Computed values

Q: What does r2SCAN+rVV10 give for the reaction O-H* + GeCl4 + H2O → O-GeCl3* + HCl + H2O (first ligand exchange) on α-cristobalite SiO2(101) with 4.9 single silanols per nm² (1.63 nm² cell)?
A: The vibrational zero-point contribution to the energy barrier from the adsorbed state is -0.08 eV, the zero-point energy correction to the transition-state energy relative to the separated reactants is 0.04 eV, the zero-point correction to the co-adsorption energy of both molecules before reaction is 0.13 eV and the ΔZPVE from isolated reactants to isolated products is -0.11 eV.